| Formula | Symmetry | Method | K0 [GPa] |
|---|---|---|---|
| rhombohedral Sc8VN6 | R-3 | r2SCAN+rVV10 | 132 |
| triclinic Ca3Fe4V6O24 | P-1 | DFT (r2SCAN) | 90 |
| monoclinic tungsten trioxide (WO3) | P21/c | DFT (r2SCAN) | 47 |
| tetragonal CsNaSe | P4/nmm | r2SCAN+rVV10 | 22 |
| tetragonal LiLaAuGe2 | I-4m2 | DFT (r2SCAN) | 82 |
| cubic Ta2NbRu | Fm-3m | DFT (r2SCAN) | 234 |
| tetragonal BaSc2Bi2O | P4/mmm | DFT (r2SCAN) | 56 |
| tetragonal Sc3MgRu2 | P4/mmm | DFT (PBEsol) | 86 |
| rhombohedral Li4Pd3Ga | R3m | DFT (r2SCAN) | 72 |
| monoclinic InGaAl2O6 | Cm | DFT (r2SCAN) | 173 |
| trigonal Ba3FeNb2O9 | P-3m1 | DFT (r2SCAN) | 144 |
| tetragonal Pd7InSi2 | I4/mmm | DFT (r2SCAN) | 169 |
| cubic Rb2Pb2O3 | I213 | DFT (r2SCAN) | 22 |
| Sc6Se5 | C2/m | r2SCAN+rVV10 | 81 |
| monoclinic Sb3O4F | P2/c | r2SCAN+rVV10 | 42 |
| orthorhombic MgCoO3 | Cmcm | DFT (r2SCAN) | 203 |
| SnTa3S6 | P63/mcm | DFT (r2SCAN) | 70 |
| chalcopyrite BeSiAs2 | - | DFT (r2SCAN) | 84 |
| rhombohedral Sr9Ca17BeO27 | R3m | DFT (r2SCAN) | 101 |
| orthorhombic LuPd2Ge | Pnma | DFT (r2SCAN) | 134 |
| orthorhombic LiCu24Al7 | Imm2 | DFT (r2SCAN) | 145 |
| orthorhombic FeAs3O6 | Cmc21 | r2SCAN+U | 18 |
| cubic Zr4Zn2O | Fd-3m | DFT (r2SCAN) | 131 |
| tetragonal TcCo5In2 | I4/mmm | DFT (r2SCAN) | 155 |